Computed values

- Ca2AgIn7 (P-4m2): r2SCAN imaginary part of the dielectric constant due to interband transitions at 0.5 eV 33, imaginary part of the dielectric constant due to interband transitions at 0.75 eV 28, imaginary part of the dielectric constant due to interband transitions at 1 eV 36, imaginary part of the dielectric constant due to interband transitions at 1.25 eV 33, imaginary part of the dielectric constant due to interband transitions at 1.5 eV 33, imaginary part of the dielectric constant due to interband transitions at 2 eV 31
- Sc3CoRu2Sn3 (P-62m): r2SCAN imaginary part of the dielectric constant due to interband transitions at 0.5 eV 51, imaginary part of the dielectric constant due to interband transitions at 0.75 eV 23, imaginary part of the dielectric constant due to interband transitions at 1 eV 19, imaginary part of the dielectric constant due to interband transitions at 1.25 eV 23, imaginary part of the dielectric constant due to interband transitions at 1.5 eV 22, imaginary part of the dielectric constant due to interband transitions at 2 eV 18
- K$_2$LiZnF$_6$ (Fm-3m, no. 225): r2SCAN imaginary part of the dielectric constant due to interband transitions at 0.5 eV 1.4, imaginary part of the dielectric constant due to interband transitions at 0.75 eV 1.2, imaginary part of the dielectric constant due to interband transitions at 1 eV 6.4, imaginary part of the dielectric constant due to interband transitions at 1.25 eV 2.7, imaginary part of the dielectric constant due to interband transitions at 1.5 eV 0.60, imaginary part of the dielectric constant due to interband transitions at 2 eV 0.05
- BaRhBN (P4/nmm, no. 129): r2SCAN imaginary part of the dielectric constant due to interband transitions at 0.5 eV 6.1, imaginary part of the dielectric constant due to interband transitions at 0.75 eV 12, imaginary part of the dielectric constant due to interband transitions at 1 eV 8.1, imaginary part of the dielectric constant due to interband transitions at 1.25 eV 5.3, imaginary part of the dielectric constant due to interband transitions at 1.5 eV 7.0, imaginary part of the dielectric constant due to interband transitions at 2 eV 7.3